{"formula": "Fe2F5", "sg": "P-1, no. 2", "xc": "r2SCAN+U", "shear modulus G [GPa]": 23, "elastic modulus (E) [GPa]": 60}
{"formula": "Sn2Al3Nb15", "sg": "P4_2/m, no. 84", "xc": "r2SCAN meta-GGA", "ρ_calc [g/cm^3]": 7.92, "formation energy ΔEcp relative to the most competing phases [meV/atom]": 22, "atomisation energy per atom [eV/atom]": 5.91, "density of states at the Fermi level [per eV per atom]": 1.27}